Computed values

r²SCAN run on RuSrTeO₆ in P312 finished: per-axis rms displacement of Sr atoms from equilibrium at 0 K = 0.042 Å, per-axis rms displacement of Ru atoms from equilibrium at 0 K = 0.033 Å, per-axis rms displacement of Te atoms from equilibrium at 0 K = 0.031 Å, per-axis rms displacement of O atoms from equilibrium at 0 K = 0.058 Å
r2SCAN+U run on NiBi₂GeO₆ in R3 finished: per-axis rms displacement of Bi atoms from equilibrium at 0 K = 0.032 Å, per-axis rms displacement of Ni atoms from equilibrium at 0 K = 0.039 Å, per-axis rms displacement of Ge atoms from equilibrium at 0 K = 0.034 Å, per-axis rms displacement of O atoms from equilibrium at 0 K = 0.056 Å
r²SCAN run on CuLaBaO₄ in I4mm finished: per-axis rms displacement of Ba atoms from equilibrium at 0 K = 0.033 Å, per-axis rms displacement of La atoms from equilibrium at 0 K = 0.033 Å, per-axis rms displacement of Cu atoms from equilibrium at 0 K = 0.037 Å, per-axis rms displacement of O atoms from equilibrium at 0 K = 0.061 Å
r²SCAN run on CuBS₂ in P2₁ finished: per-axis rms displacement of Cu atoms from equilibrium at 0 K = 0.051 Å, per-axis rms displacement of B atoms from equilibrium at 0 K = 0.064 Å, per-axis rms displacement of S atoms from equilibrium at 0 K = 0.050 Å
r²SCAN run on SnP2O7 in P21/c finished: per-axis rms displacement of Sn atoms from equilibrium at 0 K = 0.032 Å, per-axis rms displacement of P atoms from equilibrium at 0 K = 0.039 Å, per-axis rms displacement of O atoms from equilibrium at 0 K = 0.059 Å
r²SCAN run on SrBi2O3(TeO3) in R3 finished: per-axis rms displacement of Sr atoms from equilibrium at 0 K = 0.043 Å, per-axis rms displacement of Bi atoms from equilibrium at 0 K = 0.033 Å, per-axis rms displacement of Te atoms from equilibrium at 0 K = 0.037 Å, per-axis rms displacement of O atoms from equilibrium at 0 K = 0.069 Å
r2SCAN+rVV10 run on SnZnSbP in Cc finished: per-axis rms displacement of Zn atoms from equilibrium at 0 K = 0.048 Å, per-axis rms displacement of Sn atoms from equilibrium at 0 K = 0.039 Å, per-axis rms displacement of Sb atoms from equilibrium at 0 K = 0.039 Å, per-axis rms displacement of P atoms from equilibrium at 0 K = 0.050 Å
r²SCAN run on diboron trioxide-II finished: per-axis rms displacement of B atoms from equilibrium at 0 K = 0.048 Å, per-axis rms displacement of O atoms from equilibrium at 0 K = 0.047 Å
r2SCAN+rVV10 run on TeOF₂ in P2₁ finished: per-axis rms displacement of Te atoms from equilibrium at 0 K = 0.037 Å, per-axis rms displacement of O atoms from equilibrium at 0 K = 0.061 Å, per-axis rms displacement of F atoms from equilibrium at 0 K = 0.072 Å
r²SCAN run on Ag₂SrF₈ in I422 finished: per-axis rms displacement of Ag atoms from equilibrium at 0 K = 0.042 Å, per-axis rms displacement of Sr atoms from equilibrium at 0 K = 0.044 Å, per-axis rms displacement of F atoms from equilibrium at 0 K = 0.074 Å
r2SCAN+rVV10 run on SiOF₂ in P2₁ finished: per-axis rms displacement of Si atoms from equilibrium at 0 K = 0.053 Å, per-axis rms displacement of O atoms from equilibrium at 0 K = 0.070 Å, per-axis rms displacement of F atoms from equilibrium at 0 K = 0.077 Å
r2SCAN+rVV10 run on tellurium disulfide in C2 finished: per-axis rms displacement of Te atoms from equilibrium at 0 K = 0.045 Å, per-axis rms displacement of S atoms from equilibrium at 0 K = 0.061 Å
r2SCAN+U run on VAlInF₆ in P312 finished: per-axis rms displacement of In atoms from equilibrium at 0 K = 0.056 Å, per-axis rms displacement of Al atoms from equilibrium at 0 K = 0.050 Å, per-axis rms displacement of V atoms from equilibrium at 0 K = 0.047 Å, per-axis rms displacement of F atoms from equilibrium at 0 K = 0.067 Å
r²SCAN run on RuAlSrO₆ in P312 finished: per-axis rms displacement of Sr atoms from equilibrium at 0 K = 0.045 Å, per-axis rms displacement of Al atoms from equilibrium at 0 K = 0.048 Å, per-axis rms displacement of Ru atoms from equilibrium at 0 K = 0.034 Å, per-axis rms displacement of O atoms from equilibrium at 0 K = 0.059 Å
r²SCAN run on Zn₂LaPN₄ in I4̄2m finished: per-axis rms displacement of La atoms from equilibrium at 0 K = 0.033 Å, per-axis rms displacement of Zn atoms from equilibrium at 0 K = 0.040 Å, per-axis rms displacement of P atoms from equilibrium at 0 K = 0.037 Å, per-axis rms displacement of N atoms from equilibrium at 0 K = 0.053 Å
r²SCAN run on AlBaSi₅O₂N₇ in P1 finished: per-axis rms displacement of Ba atoms from equilibrium at 0 K = 0.044 Å, per-axis rms displacement of Al atoms from equilibrium at 0 K = 0.042 Å, per-axis rms displacement of Si atoms from equilibrium at 0 K = 0.039 Å, per-axis rms displacement of O atoms from equilibrium at 0 K = 0.057 Å, per-axis rms displacement of N atoms from equilibrium at 0 K = 0.052 Å
r2SCAN+rVV10 run on GaInMgSe₄ in I4̄ finished: per-axis rms displacement of Ga atoms from equilibrium at 0 K = 0.046 Å, per-axis rms displacement of Se atoms from equilibrium at 0 K = 0.046 Å
r²SCAN run on KAuI₄O₁₂ in P1 finished: per-axis rms displacement of K atoms from equilibrium at 0 K = 0.064 Å, per-axis rms displacement of Au atoms from equilibrium at 0 K = 0.033 Å, per-axis rms displacement of I atoms from equilibrium at 0 K = 0.038 Å, per-axis rms displacement of O atoms from equilibrium at 0 K = 0.068 Å
r²SCAN run on WGdO₄Cl in C2/m finished: per-axis rms displacement of Gd atoms from equilibrium at 0 K = 0.033 Å, per-axis rms displacement of W atoms from equilibrium at 0 K = 0.031 Å, per-axis rms displacement of O atoms from equilibrium at 0 K = 0.065 Å, per-axis rms displacement of Cl atoms from equilibrium at 0 K = 0.063 Å
r2SCAN+rVV10 run on AgZnTe2 in I-42d finished: per-axis rms displacement of Ag atoms from equilibrium at 0 K = 0.050 Å, per-axis rms displacement of Zn atoms from equilibrium at 0 K = 0.054 Å, per-axis rms displacement of Te atoms from equilibrium at 0 K = 0.045 Å
r2SCAN+U run on NiP₂O₇ in P2₁ finished: per-axis rms displacement of Ni atoms from equilibrium at 0 K = 0.034 Å, per-axis rms displacement of P atoms from equilibrium at 0 K = 0.039 Å, per-axis rms displacement of O atoms from equilibrium at 0 K = 0.056 Å
r²SCAN run on BaGa2SiS6 in P1 finished: per-axis rms displacement of Ba atoms from equilibrium at 0 K = 0.049 Å, per-axis rms displacement of Ga atoms from equilibrium at 0 K = 0.044 Å, per-axis rms displacement of Si atoms from equilibrium at 0 K = 0.048 Å, per-axis rms displacement of S atoms from equilibrium at 0 K = 0.054 Å
r²SCAN run on Cu2FeInS4 in I-42m finished: per-axis rms displacement of Cu atoms from equilibrium at 0 K = 0.053 Å, per-axis rms displacement of Fe atoms from equilibrium at 0 K = 0.046 Å, per-axis rms displacement of In atoms from equilibrium at 0 K = 0.042 Å, per-axis rms displacement of S atoms from equilibrium at 0 K = 0.051 Å
r²SCAN run on bismuth magnesium titanate in R3 finished: per-axis rms displacement of Bi atoms from equilibrium at 0 K = 0.033 Å, per-axis rms displacement of Mg atoms from equilibrium at 0 K = 0.049 Å, per-axis rms displacement of Ti atoms from equilibrium at 0 K = 0.039 Å, per-axis rms displacement of O atoms from equilibrium at 0 K = 0.058 Å